Computed values

A C atom (in C4F5; bonded to 3 C) of reacted hexafluorobutadiene (split into C5H3F5 (with CH3 from the slab, with no bond to the surface) and F (on Si)) on CH3-functionalized a-SiO2 with 4.1 Si-CH3 sites per nm² (coverage 0.69 per nm²) was studied in HSE06 ΔSCF on r2SCAN+rVV10 geometries (remark: its lab check passed, but had no case like this; one small patch, and a learned potential made the glass; other products may be lower), where its C 1s core ionization energy (relative to the vacuum level of the surface with no adsorbate, calibrated using one experimental peak) equals 291.59 eV. Within r2SCAN with semicore states, the 24 Zn atoms in underdense amorphous InGaZnO4 of density 5.24 g/cm³ (defect-free, quenched sample 7) (remark: such values missed their lab check; a learned potential made the glass) is found to have a site-averaged absolute value of C_Q for ⁶⁷Zn (all Zn sites) of 24.1 MHz and a mean zinc-67 quadrupolar coupling magnitude C_Q for the 23 atoms with 4 oxygen nearest neighbours of 24.6 MHz.